[optB88-vdW] HfSe4Zr (space group R-3m): density of electronic states g(E) within roughly 0.2 eV on either side of the Fermi level = 0.339 states/eV per atom
[WC] AgBiLi2 (space group F-43m): density of electronic states g(E) within roughly 0.2 eV on either side of the Fermi level = 0.066 states/eV per atom
[GLLB-SC] GeSi5N8 (space group Pm): reciprocal of the direction-averaged inverse hole effective mass = 1.187 m0
[DFT-LDA] CoNi2RhAl4 (space group Imma): density of electronic states g(E) within roughly 0.4 eV on either side of the Fermi level = 0.543 states/eV per atom, spin polarization near E_F = 0.56 %, highest spin moment of any atom = 0.128 Bohr magnetons